Calculated properties

formula & symmetry & theory & remark & energy of mixing from Pd2AuZn and Pt2AuZn in the P4/mmm structure [meV/atom] \\
\hline
AuPdPtZn & I4/mmm, no. 139 & r2SCAN+SOC & doubtful: it includes the strain energy of another functional's geometry & -4.432 \\